Compound & Space group & System & Method & Remark & Result \\
\hline
La6PSb5 & C2/m & - & TM & doubtful: it includes the strain energy of another functional's geometry & formation energy -1.3 eV/atom \\
La2Pd4P3 (100) & I-4m2 & thickness t = 8.3 Å & r²SCAN+SOC & - & work function 3.9 eV \\
Sc4AuSe3 (010) & P2/c & thickness t = 7.7 Å & HSE & - & density of states within about 0.2 eV of the Fermi level 0.696 states/eV per atom \\
VB2F8 & C2/m & neutral native boron interstitial, 33-atom supercell & HISS & - & computed widest gap near the Fermi level 4.054 eV; computed gap between filled and empty levels 4.054 eV; net spin moment of the cell 10 μB; largest spin moment on one atom 2.549 μB \\
V4Cr2Mn3 & P-3m1 & neutral V vacancy (next to 3 Cr, 7 Mn and 4 V), 36-atom cell, from the pure elements & r²SCAN & - & formation energy 3.5 eV \\
Au6Ag2Ge (010) & Cmmm & thickness t = 21.1 Å & HSE & - & computed band gap 0.0 eV \\
Sn4GeSe10 & P-3m1 & vanadium substituting for tin (site 2 of 2), 1/12 substitution & rVV10 & - & density of states within about 0.4 eV of the Fermi level 0.330 states/eV per atom \\
LaCO (010) & C2/m & thickness t = 5.9 Å & GGA-PBEsol & - & computed band gap 2.7 eV \\
MnAlSi (001) & P4/nmm & thickness t = 5.7 Å & v2-sregTM & doubtful & work function 4.7 eV \\
TiMo2RuN4 & P-3m1 & oxygen substituting for nitrogen (next to 3 Mo and 3 Ti), 1/16 substitution & HISS & doubtful: the cells may differ in a second way, such as a distortion that only some of them made, so their differences needn't come from the stated change & density of states within about 0.4 eV of the Fermi level 0.312 states/eV per atom \\
Zn4Ge4TeSe3 & P3m1 & - & HSE & doubtful: this method may have relaxed the cell to another structure than the given one & elastic constant C44 12.08 GPa; highest zone-centre vibration of the computed cell 220.3 cm⁻¹ \\
Ti2TaAl3 & Cmmm & neutral Al vacancy (next to 4 Al, 4 Ta and 4 Ti), 36-atom cell, from the pure elements & HSE & doubtful: it includes the strain energy of another functional's geometry & formation energy 3.3 eV \\